DFT results

With PBE, we obtain for cubic Cd<sub>2</sub>V<sub>2</sub>O<sub>7</sub> (cadmium pyrovanadate) (Fd-3m) (remark: doubtful: it includes the strain energy of another functional's geometry) an E<sub>form</sub> of -1.8 eV/atom.